Calculated properties

[r²SCAN+rVV10] bare molybdenum(110), reaction Ru(cymene)(chd) → Ru(chd)* + cymene* (Ru(cymene)(chd) = (1,3-cyclohexadiene)(p-cymene)ruthenium), 1.12 nm² supercell (remark: this method missed its lab check on barriers; a higher saddle may lie on the way; crowded by its periodic images; the adsorbed molecule has a nearly broken bond): activation barrier (from the adsorbed state) = 2.71 eV
[optB88-vdW//r²SCAN+rVV10] bare (100) face of TiN, bis(cyclopentadienyl)cobalt adsorbed, 1.16 nm² supercell (remark: not checked against measurements): molecular adsorption energy (negative if bound) = -0.93 eV
[rev-vdW-DF2//r²SCAN+rVV10] β-Si3N4(0001) with 6.0 OH and 6.0 NH per nm², carrying the product of O-H* + Ru(EtCp)(NC4H4) → O-Ru(EtCp)* + pyrrole, reaction Ru(EtCp)* + H2 → RuH(EtCp)* + H* (with that H on an atom that held the fragment), 1.50 nm² supercell (remark: not checked against measurements; the slab has a lower form): activation barrier (from the adsorbed state) = 1.08 eV, transition-state energy (relative to the separated reactants) = 0.55 eV, reaction energy (from the separated reactants to the adsorbed products) = -0.05 eV
[transition-state theory on optB88-vdW//r²SCAN+rVV10] bare ruthenium(0001), reaction HfCl4 → HfCl3* + Cl* at a full inhibitor layer of 1,2-ethanedithiol (bound by ethanedithiol → C2H5S2* + ½ H2; 3.2 per nm²), less one molecule per cell,, surface cell area 1.57 nm², p = 10 Pa (remark: not checked against measurements; from a constrained structure, not a true saddle; with estimated vibrations): Arrhenius activation energy of the reaction from the adsorbed state (250 °C) = 0.25 eV, log10 of the rate constant of the reaction from the adsorbed state in s⁻¹ (250 °C) = 10.7, log10 of the reverse rate constant in s⁻¹ (250 °C) = 9.4, log10 of the forward rate per site in s⁻¹, ignoring the reverse reaction (250 °C) = 4.1